First-principles data

| Formula | Case | Functional | Remark | Result |
|---|---|---|---|---|
| gas-phase reaction GaMe2(CF3) → GaMe(CF3) + Me | - | a collision-limit estimate on PBE0-D3(BJ) | not checked against measurements | log10 of an upper bound on the high-pressure rate constant in s⁻¹ (200 °C) -16.3; log10 of an upper bound on the high-pressure rate constant in s⁻¹ (300 °C) -10.3; log10 of an upper bound on the high-pressure rate constant in s⁻¹ (400 °C) -6.0 |
| gas-phase reaction RhCp(CO)(NCMe) → RhCp(NCMe) + CO | NCMe: acetonitrile | a collision-limit estimate on CCSD(T)//PBE0-D3(BJ) | not checked against measurements | log10 of an upper bound on the high-pressure rate constant in s⁻¹ (300 °C) -1.0; log10 of an upper bound on the high-pressure rate constant in s⁻¹ (400 °C) 1.9 |
| gas-phase reaction InMeCl2 → InCl2 + Me | - | a collision-limit estimate on ωB97M(2)//PBE0-D3(BJ) | not checked against measurements | log10 of an upper bound on the high-pressure rate constant in s⁻¹ (200 °C) -12.0; log10 of an upper bound on the high-pressure rate constant in s⁻¹ (300 °C) -6.8; log10 of an upper bound on the high-pressure rate constant in s⁻¹ (400 °C) -3.1 |
| gas-phase reaction TaCpCl4 → TaCl4 + Cp | - | a collision-limit estimate on ωB97M(2)//PBE0-D3(BJ) | not checked against measurements | log10 of an upper bound on the high-pressure rate constant in s⁻¹ (200 °C) -12.9; log10 of an upper bound on the high-pressure rate constant in s⁻¹ (300 °C) -7.2; log10 of an upper bound on the high-pressure rate constant in s⁻¹ (400 °C) -3.2 |
| gas-phase reaction Pt(CO)3(PF3) → Pt(CO)2(PF3) + CO | - | a collision-limit estimate on ωB97M-V//PBE0-D3(BJ) | not checked against measurements | log10 of an upper bound on the high-pressure rate constant in s⁻¹ (200 °C) 11.8; log10 of an upper bound on the high-pressure rate constant in s⁻¹ (300 °C) 13.0 |
| gas-phase reaction Ta(NMe2)5 → Ta(NMe2)4 + NMe2 | - | a collision-limit estimate on r²SCAN-D4//PBE0-D3(BJ) | not checked against measurements | log10 of an upper bound on the high-pressure rate constant in s⁻¹ (400 °C) -0.4 |
| the gas-phase reaction PtI3 → PtI2 + I | - | a collision-limit estimate on CCSD(T)//PBE0-D3(BJ) | not checked against measurements; spin-orbit coupling is treated only roughly; a large T1 diagnostic; the program warned about an electronic state | log10 of an upper bound on the high-pressure rate constant in s⁻¹ (200 °C) 0.2; log10 of an upper bound on the high-pressure rate constant in s⁻¹ (300 °C) 2.8; log10 of an upper bound on the high-pressure rate constant in s⁻¹ (400 °C) 4.5 |
| gas-phase reaction Ca(Me-amd)2 → Ca(Me-amd) + Me-amd | Me-amd: N,N'-dimethylacetamidinato | a collision-limit estimate on r²SCAN-D4//PBE0-D3(BJ) | not checked against measurements | log10 of an upper bound on the high-pressure rate constant in s⁻¹ (200 °C) -23.6; log10 of an upper bound on the high-pressure rate constant in s⁻¹ (300 °C) -15.8; log10 of an upper bound on the high-pressure rate constant in s⁻¹ (400 °C) -10.4 |
| the gas-phase reaction Fe(CO)4(CNMe) → Fe(CO)3(CNMe) + CO | CNMe: methyl isocyanide | a collision-limit estimate on ωB97M(2)//PBE0-D3(BJ) | not checked against measurements; far from the other functionals; a ground state's spin is unsure | log10 of an upper bound on the high-pressure rate constant in s⁻¹ (200 °C) -9.1; log10 of an upper bound on the high-pressure rate constant in s⁻¹ (300 °C) -4.1; log10 of an upper bound on the high-pressure rate constant in s⁻¹ (400 °C) -0.6 |
| gas-phase reaction Mg(Me-amd)2 → Mg(Me-amd) + Me-amd | Me-amd: N,N'-dimethylacetamidinato | a collision-limit estimate on ωB97M-V//PBE0-D3(BJ) | not checked against measurements | log10 of an upper bound on the high-pressure rate constant in s⁻¹ (200 °C) -27.5; log10 of an upper bound on the high-pressure rate constant in s⁻¹ (300 °C) -19.1; log10 of an upper bound on the high-pressure rate constant in s⁻¹ (400 °C) -13.1 |
| the gas-phase reaction [AlCl2(OAc)]2 → 2 AlCl2(OAc) | - | a collision-limit estimate on PBE0-D3(BJ) | not checked against measurements | log10 of an upper bound on the high-pressure rate constant in s⁻¹ (200 °C) 2.8; log10 of an upper bound on the high-pressure rate constant in s⁻¹ (300 °C) 5.7; log10 of an upper bound on the high-pressure rate constant in s⁻¹ (400 °C) 7.7 |
| gas-phase reaction AuMe3(PF3) → AuMe3 + PF3 | - | a collision-limit estimate on PBE0-D3(BJ) | not checked against measurements | log10 of an upper bound on the high-pressure rate constant in s⁻¹ (200 °C) 6.1; log10 of an upper bound on the high-pressure rate constant in s⁻¹ (300 °C) 8.3; log10 of an upper bound on the high-pressure rate constant in s⁻¹ (400 °C) 9.9 |